Relaxed structures from a DFT study of a Ga vacancy near the interface of Al2O3 on Ga-terminated GaAs(001)

They can include metastable forms and reference structures, such as a clean host or a free molecule. Learned potentials proposed many of the starting structures, and made any amorphous part.

A periodic cell (Al56As48Ga55H2O95, charge -2, net moment 1 μB), relaxed in r2SCAN:
256
Lattice="11.3358 0 0 0 11.3358 0 -0.0466 0.1965 31.2178" pbc="T T T"
Ga 8.662 8.703 0.162
Ga 2.562 8.825 0.225
Ga 8.157 2.743 0.261
O 1.712 4.072 0.257
Ga 5.794 5.509 0.332
Ga 0.128 11.26 0.321
Ga 5.26 0.47 0.483
Ga 2.859 2.901 0.985
As 9.815 4.289 1.387
As 1.26 7.152 1.474
As 7.071 7.265 1.497
As 4.101 10.05 1.701
As 9.897 10.056 1.745
As 1.342 1.327 1.926
As 6.961 1.453 1.874
As 4.368 4.439 1.957
Ga 8.468 5.736 2.935
Ga 11.225 2.963 3.005
Ga 5.615 8.605 3.016
Ga 2.699 5.843 3.05
Ga 11.303 8.532 3.065
Ga 8.452 0.043 3.208
Ga 5.705 2.963 3.339
Ga 2.792 11.34 3.311
As 9.853 1.558 4.519
As 1.338 4.345 4.46
As 9.862 7.12 4.46
As 4.175 7.221 4.473
As 7.009 9.954 4.543
As 4.214 1.502 4.625
As 7.143 4.425 4.58
As 1.333 9.916 4.601
Ga 11.269 0.095 5.94
Ga 11.286 5.745 5.931
Ga 5.606 5.799 5.922
Ga 8.459 8.534 5.935
Ga 5.639 0.074 6.01
Ga 2.751 2.943 5.962
Ga 8.487 2.948 6.002
Ga 2.802 8.568 6.001
As 4.207 4.36 7.343
As 9.865 9.992 7.344
As 1.355 1.496 7.371
As 7.059 1.516 7.388
As 9.902 4.346 7.399
As 1.375 7.145 7.377
As 7.027 7.167 7.379
As 4.212 9.995 7.4
Ga 2.782 0.073 8.811
Ga 8.476 0.081 8.801
Ga 5.611 2.931 8.798
Ga 11.289 2.908 8.824
Ga 8.453 5.746 8.81
Ga 2.807 5.754 8.81
Ga 5.641 8.597 8.832
Ga 11.308 8.598 8.798
As 4.211 1.483 10.197
As 9.888 1.472 10.235
As 1.394 4.323 10.191
As 7.041 4.326 10.225
As 4.204 7.194 10.231
As 9.88 7.182 10.191
As 7.069 10.017 10.222
As 1.381 10.001 10.251
Ga 2.759 2.863 11.615
Ga -0.016 5.763 11.6
Ga 5.64 5.788 11.643
Ga 5.64 0.085 11.657
Ga 11.317 0.088 11.717
Ga 8.437 2.866 11.664
Ga 2.805 8.594 11.725
Ga 8.516 8.622 11.651
As 4.181 4.308 12.932
As 9.942 4.288 12.958
As 7.07 7.241 13.031
As 7.044 1.443 13.113
As 1.376 1.528 13.126
As 1.338 7.163 13.086
As 9.915 9.995 13.126
As 4.229 10.057 13.119
Ga 8.571 5.761 14.284
Ga 5.552 2.937 14.4
Ga 2.726 5.605 14.39
Ga 5.693 8.665 14.547
Ga 2.821 0.166 14.607
Ga 11.19 2.885 14.582
Ga 0.034 8.654 14.635
Ga 8.551 11.419 14.623
As 7.105 4.379 15.577
As 4.256 6.994 15.633
As 9.881 7.082 15.856
As 4.165 1.702 15.985
As 1.345 4.326 15.961
As 10.071 1.309 16.06
As 7.153 9.943 16.111
As 1.572 9.984 16.064
Ga 8.342 2.764 16.845
Ga 5.762 5.726 17.044
Ga 5.805 0.368 17.186
Ga 2.975 8.213 17.229
Ga 0.196 6.029 17.365
Ga 8.286 7.989 17.455
Ga 2.421 2.789 17.613
O 6.977 1.76 17.859
O 1.264 7.551 17.892
H 5.029 4.731 17.995
O 6.654 7.132 17.954
O 1.566 1.388 18.285
O 0.04 10.317 18.265
O 8.694 3.665 18.428
O 4.288 8.363 18.581
O 4.731 11.158 18.637
O 11.256 5.081 18.933
O 9.388 7.812 18.887
O 2.845 4.007 18.998
Al 0.732 8.89 18.963
Al 1.057 11.434 19.316
O 2.168 9.938 19.448
Al 7.522 2.444 19.453
Al 5.811 7.596 19.535
Al 10.002 3.877 19.664
Al 3.906 9.702 19.719
Al 5.193 0.731 20.033
O 6.362 3.774 20.074
Al 4.369 4.047 20.078
Al 1.372 4.735 20.112
O 4.892 6.028 20.202
O 6.899 0.716 20.273
O 1.849 6.582 20.325
O 9.063 2.353 20.354
O 0.298 3.168 20.363
O 6.082 9.277 20.429
O 7.286 6.903 20.463
Al 8.866 7.66 20.535
O 4.331 2.181 20.633
O 0.062 8.566 20.599
O 10.811 11.31 20.633
Al 7.207 5.19 20.81
O 9.022 4.924 20.861
Al 3.446 6.655 21.035
O 1.795 0.865 21.056
O 3.842 8.398 21.108
O 8.746 9.346 21.106
O 4.274 10.959 21.138
Al 7.339 10.475 21.165
Al 9.694 1.122 21.318
O 3.078 4.64 21.299
Al 0.533 7.039 21.439
Al 10.439 9.801 21.464
Al 3.374 1.1 21.732
Al 0.866 2.199 21.676
O 0.305 5.257 21.701
O 9.897 7.127 22.042
O 8.519 0.254 22.209
Al 5.007 9.273 22.171
Al 9.972 5.253 22.387
O 6.709 5.186 22.531
O 10.729 1.798 22.624
O 6.451 10.315 22.826
O 2.056 2.806 22.865
O 3.514 6.562 22.918
Al 2.9 4.484 23.044
O 5.996 7.867 23.03
O 1.021 7.657 23.052
O 6.636 2.113 23.246
O 10.737 9.716 23.248
O 8.994 3.85 23.317
Al 5.348 6.185 23.314
O 3.941 0.859 23.41
Al 7.208 3.788 23.5
O 4.559 4.371 23.63
O 3.691 9.415 23.556
Al 7.616 0.35 23.724
Al 10.613 7.628 23.795
Al 2.622 7.929 23.783
Al 9.812 2.443 23.984
O 10.579 5.831 24.042
Al 7.095 8.879 24.048
Al 5.282 1.632 24.234
O 1.461 0.7 24.298
Al 0.339 10.68 24.413
Al 3.038 10.902 24.412
Al 1.487 2.582 24.612
O 1.965 4.479 24.598
O 8.2 10.206 24.573
O 8.735 7.823 24.67
O 8.712 1.402 24.833
O 11.109 3.076 24.976
O 1.721 9.69 24.977
O 5.269 6.277 25.077
O 6.367 0.509 25.192
O 6.776 4.197 25.154
Al 4.959 4.452 25.392
Al 10.856 4.804 25.395
O 4.637 2.642 25.505
O 2.311 7.203 25.49
Al 9.439 9.392 25.486
O 10.975 8.178 25.561
O 6.076 8.96 25.605
O 10.583 10.78 25.797
O 3.938 11.387 25.912
Al 2.218 5.485 26.038
Al 1.296 8.484 26.205
O 9.369 5.124 26.339
Al 5.831 7.338 26.322
Al 5.606 10.53 26.335
Al 7.75 1.162 26.394
O 1.996 2.315 26.379
Al 8.947 7.102 26.479
Al 3.663 1.718 26.582
Al 7.575 4.574 26.693
O 3.731 4.871 26.664
O 0.592 5.244 26.762
O 7.32 6.508 26.802
O 7.897 2.787 27.046
O 8.849 8.919 27.091
Al 10.514 11.087 27.524
O 4.601 7.237 27.587
O 6.643 11.499 27.6
O 2.058 9.031 27.736
O 9.044 0.677 27.792
Al 0.841 2.301 27.771
O 6.043 4.534 27.813
O 4.799 9.846 27.827
O 0.671 0.557 28.014
O 10.656 3.159 27.999
O 9.919 6.921 27.99
Al 10.391 5.181 28.09
O 4.327 1.684 28.197
Al 4.505 5.542 28.265
Al 8.995 2.661 28.427
Al 3.717 8.547 28.367
O 10.983 9.706 28.5
Al 4.828 11.325 28.745
O 8.63 4.515 28.774
Al 9.634 8.552 28.75
Al 1.401 10.361 28.904
O 1.84 2.836 29.123
O 3.053 5.363 29.16
Al 7.682 11.456 29.196
Al 6.954 4.871 29.294
O 3.007 11.296 29.28
Al 3.125 1.721 29.523
O 0.098 5.355 29.579
O 5.698 6.058 29.739
O 8.405 9.842 29.71
Al 1.705 4.571 29.8
O 8.274 1.845 29.875
O 3.485 8.481 30.047
O 5.996 11.454 30.071
H 10.77 0.974 30.414
O 9.777 7.73 30.465
O 1.159 10.146 30.695
O 6.891 4.22 30.926
O 3.933 1.972 31.047
Ga 10.85 6.264 31.137

A periodic cell (Al56As48Ga55H2O95, charge -3), relaxed in r2SCAN:
256
Lattice="11.3358 0 0 0 11.3358 0 -0.0466 0.1965 31.2178" pbc="T T T"
Ga 8.654 8.72 0.166
Ga 2.549 8.843 0.214
Ga 8.145 2.765 0.264
O 1.684 4.084 0.283
Ga 5.783 5.535 0.334
Ga 0.121 11.279 0.317
Ga 5.251 0.487 0.483
Ga 2.851 2.916 0.985
As 9.812 4.306 1.381
As 1.257 7.17 1.472
As 7.069 7.282 1.501
As 4.099 10.058 1.69
As 9.894 10.073 1.744
As 1.34 1.337 1.925
As 6.956 1.467 1.873
As 4.361 4.454 1.953
Ga 8.469 5.75 2.927
Ga 11.224 2.98 2.993
Ga 2.696 5.86 3.042
Ga 5.613 8.621 3.01
Ga 11.301 8.548 3.058
Ga 8.452 0.061 3.202
Ga 5.703 2.979 3.33
Ga 2.796 11.349 3.299
As 1.34 4.357 4.447
As 9.866 7.13 4.447
As 9.858 1.571 4.508
As 4.176 7.234 4.463
As 7.012 9.967 4.532
As 4.218 1.512 4.61
As 7.147 4.437 4.567
As 1.339 9.926 4.587
Ga 11.28 0.106 5.921
Ga 2.757 2.954 5.943
Ga 5.612 5.809 5.905
Ga 11.29 5.756 5.918
Ga 8.464 8.544 5.919
Ga 5.645 0.086 5.995
Ga 8.493 2.96 5.989
Ga 2.804 8.58 5.991
As 1.367 1.504 7.348
As 4.217 4.366 7.319
As 9.882 9.996 7.315
As 7.069 1.525 7.368
As 9.911 4.354 7.382
As 1.378 7.153 7.36
As 7.037 7.173 7.357
As 4.218 10.007 7.382
Ga 2.796 0.088 8.797
Ga 8.501 0.086 8.766
Ga 5.623 2.939 8.779
Ga 11.304 2.914 8.801
Ga 2.818 5.76 8.782
Ga 8.464 5.754 8.794
Ga 5.646 8.6 8.804
Ga 11.311 8.602 8.786
As 4.228 1.498 10.179
As 9.908 1.473 10.203
As 1.41 4.33 10.159
As 7.056 4.33 10.202
As 4.217 7.192 10.198
As 9.883 7.184 10.181
As 1.398 10.002 10.22
As 7.097 10.015 10.165
Ga 5.691 0.083 11.597
Ga 2.776 2.889 11.601
Ga 8.465 2.869 11.635
Ga 0.005 5.762 11.577
Ga 5.649 5.787 11.62
Ga 8.495 8.618 11.638
Ga -0.001 0.084 11.688
Ga 2.822 8.591 11.696
As 4.198 4.332 12.93
As 9.962 4.289 12.933
As 7.042 7.238 13.029
As 4.305 10.039 13.027
As 7.074 1.443 13.067
As 1.407 1.522 13.079
As 1.356 7.157 13.05
As 9.919 9.983 13.076
Ga 8.549 5.745 14.246
Ga 5.589 2.935 14.361
Ga 2.79 5.679 14.409
Ga 2.905 0.116 14.478
Ga 11.219 2.863 14.547
Ga 0.046 8.649 14.583
Ga 5.621 8.621 14.585
Ga 8.578 11.411 14.577
As 7.101 4.384 15.572
As 9.914 7.008 15.811
As 4.129 7.095 15.816
As 1.631 9.977 15.827
As 4.225 1.65 15.905
As 1.412 4.285 15.897
As 10.061 1.324 16.022
As 7.185 9.922 16.052
Ga 8.353 2.777 16.846
Ga 5.732 5.754 17.01
Ga 5.881 0.361 17.143
Ga 0.222 5.867 17.334
Ga 8.301 7.962 17.356
Ga 2.511 2.758 17.537
Ga 2.742 8.391 17.502
O 7.003 1.756 17.848
O 6.76 7.083 17.937
O 0.979 7.526 17.886
H 5.095 4.751 18.016
O 1.629 1.322 18.112
Al 1.222 11.002 18.132
O 11.058 10.17 18.241
O 8.741 3.597 18.456
O 4.413 8.243 18.597
O 4.845 11.129 18.585
Al 11.153 8.578 18.793
O 2.418 9.84 18.827
O 11.283 4.963 18.933
O 9.467 7.852 18.886
O 2.896 3.915 18.972
Al 7.552 2.41 19.467
Al 5.871 7.548 19.516
Al 4.023 9.659 19.632
Al 10.039 3.792 19.725
Al 5.233 0.714 19.991
O 6.369 3.734 20.079
Al 4.376 3.977 20.104
Al 1.395 4.641 20.158
O 6.931 0.691 20.254
O 4.944 6.005 20.263
O 1.88 6.515 20.285
O 9.038 2.363 20.448
O 0.343 3.083 20.439
O 7.35 6.864 20.419
O 6.103 9.225 20.434
O 4.334 2.119 20.626
Al 8.891 7.652 20.6
O -0.004 8.516 20.587
Al 7.215 5.157 20.814
O 10.719 11.33 20.795
O 9.04 4.902 20.876
Al 3.465 6.672 20.999
O 3.772 8.432 21.081
O 8.745 9.332 21.13
O 4.341 10.909 21.075
Al 7.337 10.46 21.199
O 3.071 4.571 21.29
Al 9.628 1.111 21.422
Al 0.595 7.027 21.406
O 1.831 0.626 21.473
Al 10.458 9.815 21.498
Al 3.44 0.987 21.738
Al 0.845 1.989 21.719
O 0.301 5.27 21.686
O 9.848 7.107 22.089
Al 4.977 9.26 22.153
O 8.414 0.259 22.268
Al 9.981 5.254 22.405
O 6.69 5.176 22.531
O 10.677 1.771 22.733
O 6.408 10.283 22.845
O 1.919 2.863 22.918
O 3.494 6.571 22.882
Al 2.829 4.452 23.04
O 1.02 7.668 23.023
O 5.969 7.848 23.018
O 6.616 2.14 23.275
Al 5.308 6.171 23.292
O 10.692 9.667 23.307
O 3.973 0.848 23.426
O 8.984 3.875 23.368
Al 7.202 3.803 23.52
O 4.504 4.373 23.63
O 3.679 9.425 23.552
Al 7.567 0.358 23.777
Al 10.611 7.641 23.785
Al 2.615 7.942 23.761
Al 7.053 8.881 24.046
Al 9.784 2.465 24.057
O 10.598 5.843 24.057
Al 5.261 1.672 24.254
O 1.451 0.731 24.406
Al 0.318 10.715 24.403
Al 3.01 10.923 24.403
Al 1.439 2.607 24.641
O 1.935 4.519 24.636
O 8.146 10.213 24.613
O 8.704 7.829 24.684
O 8.669 1.419 24.883
O 1.693 9.696 24.945
O 11.072 3.095 25.064
O 5.232 6.283 25.064
O 6.328 0.534 25.221
O 6.734 4.209 25.168
Al 4.91 4.468 25.385
Al 10.856 4.834 25.421
O 4.599 2.662 25.526
O 2.307 7.228 25.484
Al 9.424 9.398 25.468
O 10.955 8.165 25.578
O 6.029 8.964 25.604
O 10.562 10.787 25.796
O 3.901 11.39 25.931
Al 2.204 5.519 26.055
Al 1.278 8.504 26.184
Al 5.797 7.341 26.311
Al 5.568 10.538 26.33
Al 7.715 1.187 26.427
O 1.978 2.363 26.419
O 9.352 5.144 26.358
Al 8.929 7.122 26.48
Al 3.626 1.723 26.59
Al 7.546 4.598 26.692
O 3.715 4.9 26.69
O 0.579 5.288 26.8
O 7.294 6.524 26.798
O 7.876 2.815 27.078
O 8.841 8.943 27.094
Al 10.487 11.096 27.519
O 6.61 0.183 27.622
O 4.579 7.248 27.594
O 2.038 9.054 27.724
O 9.018 0.687 27.813
Al 0.819 2.32 27.789
O 6.04 4.555 27.843
O 4.788 9.858 27.839
O 0.643 0.574 28.019
O 10.643 3.184 28.033
O 9.883 6.938 28.011
Al 10.382 5.207 28.106
O 4.31 1.703 28.202
Al 4.503 5.554 28.281
Al 3.695 8.567 28.358
Al 8.981 2.694 28.451
O 10.964 9.727 28.512
Al 9.617 8.571 28.749
Al 4.832 11.35 28.736
O 8.637 4.538 28.822
Al 1.382 10.382 28.893
O 1.814 2.839 29.157
O 3.089 5.331 29.225
Al 7.672 11.473 29.203
Al 6.959 4.906 29.312
O 2.996 11.307 29.279
Al 3.113 1.731 29.526
O 0.107 5.388 29.589
O 8.388 9.857 29.721
Al 1.7 4.577 29.822
O 5.716 6.108 29.751
O 8.264 1.862 29.892
O 3.454 8.474 30.038
O 5.986 11.472 30.08
H 10.758 1 30.422
O 9.774 7.753 30.477
O 1.148 10.166 30.691
O 6.871 4.239 30.939
O 3.922 1.985 31.051
Ga 10.846 6.288 31.138

A periodic cell (Al56As48Ga55H2O95, charge +1), relaxed in HSE06:
256
Lattice="11.3358 0 0 0 11.3358 0 -0.0466 0.1965 31.2178" pbc="T T T"
Ga 8.665 8.682 0.123
Ga 8.163 2.731 0.236
O 1.757 4.096 0.218
Ga 2.561 8.818 0.219
Ga 5.8 5.471 0.295
Ga 0.12 11.247 0.3
Ga 5.259 0.455 0.484
Ga 2.845 2.894 0.976
As 9.793 4.286 1.383
As 1.232 7.151 1.469
As 7.042 7.256 1.465
As 4.072 10.049 1.712
As 9.867 10.047 1.726
As 1.302 1.334 1.916
As 6.945 1.465 1.869
As 4.356 4.438 1.947
Ga 8.418 5.73 2.915
Ga 11.178 2.953 3.004
Ga 2.66 5.83 3.029
Ga 5.57 8.581 2.999
Ga 11.249 8.521 3.055
Ga 8.409 0.025 3.19
Ga 5.663 2.955 3.337
Ga 2.736 11.337 3.306
As 9.791 1.546 4.519
As 1.282 4.344 4.458
As 9.791 7.117 4.458
As 4.11 7.213 4.476
As 6.945 9.946 4.534
As 4.15 1.504 4.625
As 7.085 4.428 4.588
As 1.254 9.921 4.602
Ga 11.18 0.087 5.95
Ga 11.205 5.734 5.914
Ga 5.522 5.783 5.921
Ga 8.368 8.518 5.928
Ga 5.556 0.055 5.992
Ga 2.672 2.937 5.957
Ga 8.41 2.928 5.991
Ga 2.708 8.557 5.987
As 1.257 1.507 7.389
As 6.96 1.506 7.389
As 9.81 4.338 7.398
As 4.105 4.357 7.369
As 1.266 7.141 7.383
As 6.92 7.164 7.398
As 4.1 9.995 7.395
As 9.752 9.981 7.361
Ga 2.669 0.072 8.802
Ga 5.505 2.91 8.79
Ga 11.185 2.922 8.832
Ga 8.343 5.72 8.792
Ga 2.684 5.753 8.815
Ga 5.484 8.576 8.82
Ga 11.173 8.573 8.794
Ga 8.334 11.388 8.803
As 4.086 1.482 10.224
As 9.759 1.463 10.224
As 6.911 4.324 10.235
As 1.258 4.359 10.247
As 9.736 7.152 10.218
As 1.26 9.979 10.244
As 6.869 10.007 10.239
As 4.048 7.198 10.277
Ga 8.3 2.845 11.624
Ga 2.672 2.911 11.611
Ga 5.488 5.769 11.641
Ga 8.258 8.536 11.598
Ga 11.169 11.385 11.649
Ga 11.195 5.813 11.676
Ga 5.431 11.382 11.703
Ga 2.615 8.587 11.764
As 9.783 4.269 12.964
As 4.027 4.365 13.014
As 9.688 9.938 12.988
As 1.262 1.494 13.068
As 6.856 1.461 13.1
As 6.822 7.23 13.106
As 1.17 7.239 13.254
As 4.003 10.014 13.257
Ga 8.333 5.697 14.238
Ga 5.392 2.937 14.415
Ga 8.281 11.283 14.423
Ga 11.189 2.924 14.456
Ga 2.678 5.735 14.534
Ga 2.708 0.299 14.647
Ga 5.371 8.55 14.72
Ga 10.943 8.687 14.668
As 6.953 4.328 15.64
As 9.917 1.226 15.732
As 9.681 6.936 15.853
As 1.306 4.228 15.952
As 4.1 1.682 16.093
As 3.859 7.154 16.097
As 7.003 9.914 16.069
As 0.328 10.742 16.201
Ga 8.293 2.745 16.89
Ga 5.577 5.75 17.114
Ga 5.819 0.371 17.241
Ga 0.099 5.881 17.256
Ga 8.1 7.995 17.319
Ga 2.367 2.721 17.679
O 0.838 7.616 17.846
O 7.027 1.731 17.902
O 6.639 7.082 18.002
O 0.063 10.308 17.96
H 5.043 4.659 18.155
O 1.497 1.282 18.307
O 8.799 3.628 18.396
Ga 2.549 8.052 18.558
Al 11.021 8.707 18.634
O 4.832 11.216 18.729
O 9.364 8.08 18.793
O 4.383 8.303 18.783
O -0.025 5.038 18.892
O 2.83 3.982 19.015
O 2.371 9.864 19.309
Al 1.268 11.334 19.446
Al 7.591 2.432 19.503
Al 5.891 7.587 19.617
Al 10.078 3.855 19.656
Al 4.173 9.778 19.83
Al 5.25 0.844 20.115
O 6.484 3.789 20.079
Al 4.431 4.115 20.056
Al 1.427 4.708 20.083
O 2.081 6.846 20.12
O 6.959 0.786 20.324
O 9.173 2.339 20.321
O 5.006 6.03 20.299
O 0.375 3.195 20.421
O 7.415 6.912 20.428
O -0.017 8.63 20.412
O 6.133 9.324 20.425
O 10.918 11.264 20.512
Al 8.936 7.724 20.552
O 4.373 2.29 20.673
O 9.14 4.949 20.814
Al 7.317 5.194 20.825
O 1.908 0.822 21.045
Al 3.577 6.7 21.133
O 8.791 9.398 21.053
O 3.94 8.457 21.237
Al 7.386 10.526 21.188
O 4.357 11.063 21.195
Al 9.823 1.11 21.268
O 3.074 4.772 21.271
Al 0.679 7.205 21.294
O 0.431 5.456 21.489
Al 10.461 9.842 21.485
Al 0.977 2.169 21.667
Al 3.442 1.213 21.838
O 9.976 7.199 22.002
O 8.661 0.239 22.173
Al 10.119 5.317 22.309
Al 5.122 9.281 22.31
O 6.858 5.209 22.536
O 10.851 1.745 22.581
O 2.253 2.75 22.781
O 6.558 10.346 22.828
O 1.162 7.752 22.913
Al 3.06 4.501 23.034
O 3.632 6.577 22.962
O 6.138 7.875 23.05
O 10.867 9.747 23.201
O 6.769 2.119 23.255
O 9.144 3.857 23.252
Al 5.492 6.182 23.355
O 4.071 0.886 23.464
Al 7.352 3.797 23.505
O 4.706 4.393 23.615
O 3.842 9.435 23.64
Al 7.753 0.341 23.724
Al 10.752 7.646 23.75
Al 2.723 7.979 23.79
Al 9.927 2.434 23.939
O 10.761 5.841 23.937
Al 7.242 8.84 24.113
O 1.578 0.706 24.264
Al 5.435 1.632 24.278
Al 0.455 10.686 24.411
O 2.083 4.446 24.526
O 8.351 10.182 24.524
Al 3.164 10.927 24.457
Al 1.618 2.58 24.599
O 8.838 7.801 24.664
O 8.846 1.393 24.801
O 11.233 3.089 24.89
O 1.838 9.691 24.946
O 6.911 4.228 25.136
O 5.393 6.29 25.097
O 6.513 0.486 25.191
Al 10.928 4.811 25.328
Al 5.101 4.464 25.425
O 2.362 7.199 25.435
O 4.775 2.658 25.522
O 11.098 8.205 25.479
Al 9.567 9.376 25.484
O 6.205 8.962 25.634
O 10.697 10.773 25.784
O 4.065 11.416 25.936
Al 2.291 5.475 25.983
Al 1.392 8.493 26.189
O 9.455 5.15 26.262
Al 7.864 1.145 26.39
O 2.094 2.316 26.357
Al 5.923 7.345 26.362
Al 5.716 10.531 26.373
Al 9.016 7.094 26.474
Al 3.775 1.753 26.598
O 3.795 4.878 26.605
Al 7.681 4.573 26.709
O 0.668 5.233 26.68
O 7.406 6.514 26.838
O 7.971 2.774 27
O 8.949 8.91 27.064
Al 10.595 11.089 27.517
O 4.65 7.25 27.571
O 6.737 11.501 27.598
Al 0.908 2.305 27.746
O 6.068 4.537 27.729
O 2.13 9.044 27.709
O 9.136 0.69 27.758
O 4.877 9.844 27.84
O 10.715 3.172 27.948
O 10.029 6.923 27.943
O 0.744 0.564 27.995
Al 10.466 5.177 28.036
O 4.388 1.686 28.223
Al 4.517 5.547 28.226
Al 9.056 2.649 28.389
Al 3.774 8.552 28.372
O 11.054 9.704 28.481
O 8.631 4.523 28.654
Al 9.709 8.545 28.736
Al 4.855 11.318 28.765
Al 1.46 10.359 28.901
O 3.024 5.398 29.048
O 1.892 2.84 29.1
Al 6.957 4.851 29.234
Al 7.719 11.456 29.202
O 3.053 11.292 29.27
Al 3.157 1.716 29.523
O 0.11 5.331 29.557
O 5.675 5.997 29.698
O 8.451 9.842 29.682
O 8.321 1.849 29.842
Al 1.734 4.581 29.764
O 3.493 8.492 30.041
O 6.031 11.451 30.078
H 10.762 0.952 30.379
O 9.787 7.711 30.431
O 1.187 10.16 30.684
O 6.929 4.22 30.87
O 3.927 1.953 31.061
Ga 10.858 6.24 31.113
